Computed values

PBEsol predicts that Mg2Ni4AsP3 (Amm2) has an average distance d_avg from As to the 5 nearest atoms of 2.345 Å. HSE06 gives BeAg2TiS4 (I-42m) (-1% uniaxial strain along [100]) a minimum optical phonon frequency ω_min at the Γ point (imaginary modes negative) of 52.00 cm-1. PBEsol gives NaRuF6 (sodium ruthenium fluoride) (P312) a formation energy per atom of -2.08 eV per atom. r²SCAN predicts that AuZrAsO5 (C2/c) has a mean distance between the gold site and the 7 closest atoms of 2.695 Å. optPBE-vdW predicts that Ti4CuInN2 (P-6m2) has a V/N of 13.7 Å^3/atom. SevenNet-0 (machine-learned potential) gives TiSTe (P-6m2) (remark: doubtful: it includes the strain energy of another functional's geometry) a formation energy per atom of -0.95 eV per atom. MS2 predicts that CaLaCuGa (F-43m) has a formation energy per atom of -0.28 eV per atom. SevenNet-0 (machine-learned potential) predicts that FeOsRhGe (iron osmium rhodium germanide) (F-43m) has a formation energy per atom of -0.14 eV per atom. optPBE-vdW gives δ-Pd2Al3 (P-3m1) (remark: without LO-TO splitting) a maximum zone-center phonon frequency (no LO-TO splitting) of 320 cm-1. HSE06 predicts that molybdenum borocarbide (Amm2) has a minimum optical phonon frequency ω_min at the Γ point (imaginary modes negative) of 211.8 cm-1. WC gives Zn3CdO8 (R-3) (remark: doubtful: it includes the strain energy of another functional's geometry) a formation energy per atom of -0.71 eV per atom. PET-MAD-S 1.6 (machine-learned potential) predicts that CdZn3S2Te2 (Pm) has a B0 of 54 GPa. r²SCAN predicts that MgGa2Se3Te (P1) (remark: without LO-TO splitting) has a maximum zone-center phonon frequency (no LO-TO splitting) of 278 cm-1. LDA gives HgGa2Se2 (mercury gallium selenide) (R-3m) (remark: doubtful: it relaxed to a cell whose proportions differ from the given one's by over 8%) a directionally averaged hole effective mass (harmonic mean) of 0.159 m_0. LDA gives B2 cobalt aluminide (remark: without LO-TO splitting) a maximum zone-center phonon frequency (no LO-TO splitting) of 351 cm-1. HSE06 predicts that RbAu2PSe4 (I222) (under 1.5 GPa) (remark: without LO-TO splitting) has a maximum zone-center phonon frequency (no LO-TO splitting) of 446 cm-1.